- intermetallic YbHgSn [No. 186], ε_biax = -1% in the (0001) plane: MACE-MPA-0 (machine-learned potential) (remark: without LO-TO splitting) highest zone-center phonon 138 cm⁻¹
- ZnBeSi2As4 [No. 82]: DFT (r2SCAN) (remark: without LO-TO splitting) highest zone-center phonon 509 cm⁻¹
- Ga3B4P7 [No. 119], ε_biax = -2% in the (100) plane: DFT (r2SCAN) (remark: without LO-TO splitting) highest zone-center phonon 739 cm⁻¹
- HfFeNiSi2 (hafnium iron nickel silicide) [No. 119]: hybrid DFT (HSE06) (remark: without LO-TO splitting) highest zone-center phonon 536 cm⁻¹